| Compound | System | Functional | Remark | Partial charge of the attacked niobium from Bader analysis [e] | Bader charge on the leaving O atom [e] | net Bader charge on the reacting molecule's F [e] | QTAIM charge of the transferred H atom [e] |
|---|---|---|---|---|---|---|---|
| a-Nb2O5 | reaction Nb-O + HF → Nb-F + H-O of one molecule with one Nb-O bond, at the saddle point for breaking a typical 2 Å bond between the Nb under attack (6 O neighbors) and the leaving O (2 Nb neighbors, bond angle 163°) | r2SCAN+rVV10 | a learned potential made the glass; other bonds change too; the attacked bond doesn't fully break | 2.83 | -1.23 | -0.76 | 0.68 |